Task: estimate the DFT-HSE06 result for Ca2LaTaO6 [C2/m].
Answer: mean distance from the Ca site to its 5 nearest neighbours 2.387 Å